Simulation summary

Formula & Symmetry & System & Method & Remark & Result \\
\hline
4H-SiC & - & defect pair of Be incorporated on the Si sublattice and P incorporated on the C sublattice (Be(Si)–P(C)), ground-state structure at each charge state q & HSE06 & the spin is unsure; not checked against measurements & formation energy relative to the unstrained crystal at -1.5% hydrostatic volume strain, charge +1, Fermi energy at the valence band edge 139 meV; formation energy relative to the unstrained crystal at +1.5% hydrostatic volume strain, charge +1, Fermi energy at the valence band edge -142 meV; strain-induced shift in formation energy under -2% in-plane biaxial strain on (001), q = +1, E_F = E_VBM 224 meV; strain-induced shift in formation energy for the lowest-energy defect orientation, uniaxial stress along [100], -1% strain, q = +1, E_F = E_VBM 12 meV; strain-induced shift in formation energy for the lowest-energy defect orientation, uniaxial stress along [100], +1% strain, q = +1, E_F = E_VBM -103 meV \\
α-Al₂O₃ & R3̄c & defect pair of C incorporated on the O sublattice and N incorporated on the O sublattice (C(O)–N(O)), ground-state structure at each charge state q & HSE06 & not checked against measurements & formation energy relative to the unstrained crystal at -1.5% hydrostatic volume strain, charge -1, Fermi energy at the valence band edge 182 meV; formation energy relative to the unstrained crystal at +1.5% hydrostatic volume strain, charge -1, Fermi energy at the valence band edge -184 meV; strain-induced shift in formation energy under -2% in-plane biaxial strain on (001), q = -1, E_F = E_VBM 490 meV; strain-induced shift in formation energy under +2% in-plane biaxial strain on (001), q = -1, E_F = E_VBM -692 meV; strain-induced shift in formation energy for the lowest-energy defect orientation, uniaxial stress along [100], -1% strain, q = -1, E_F = E_VBM 34 meV; strain-induced shift in formation energy for the lowest-energy defect orientation, uniaxial stress along [100], +1% strain, q = -1, E_F = E_VBM -158 meV \\
wurtzite AlN & - & defect pair of S incorporated on the N sublattice and a vacancy on the N sublattice (S(N)–V(N)), ground-state structure at each charge state q & HSE06 & not checked against measurements & formation energy relative to the unstrained crystal at -1.5% hydrostatic volume strain, charge +1, Fermi energy at the valence band edge 234 meV; formation energy relative to the unstrained crystal at +1.5% hydrostatic volume strain, charge +1, Fermi energy at the valence band edge -237 meV; strain-induced shift in formation energy under -2% in-plane biaxial strain on (001), q = +1, E_F = E_VBM 200 meV; strain-induced shift in formation energy under +2% in-plane biaxial strain on (001), q = +1, E_F = E_VBM -296 meV; strain-induced shift in formation energy for the lowest-energy defect orientation, uniaxial stress along [100], -1% strain, q = +1, E_F = E_VBM 0 meV; strain-induced shift in formation energy for the lowest-energy defect orientation, uniaxial stress along [100], +1% strain, q = +1, E_F = E_VBM -87 meV \\
ferroelectric orthorhombic HfO₂ & - & defect pair of Sr incorporated on the Hf sublattice and a vacancy on the O sublattice (Sr(Hf)–V(O)), ground-state structure at each charge state q & HSE06 & not checked against measurements & hydrostatic strain-induced shift in formation energy for charge state q = 0 at ΔV/V = -1.5% 186 meV; hydrostatic strain-induced shift in formation energy for charge state q = 0 at ΔV/V = +1.5% -192 meV; formation enthalpy change of the defect in charge state 0 with -2% equibiaxial strain in the (001) plane 186 meV; formation enthalpy change of the defect in charge state 0 with +2% equibiaxial strain in the (001) plane -260 meV; change in defect formation energy at -1% strain under uniaxial stress along [100], charge state 0 56 meV; change in defect formation energy at +1% strain under uniaxial stress along [100], charge state 0 -61 meV \\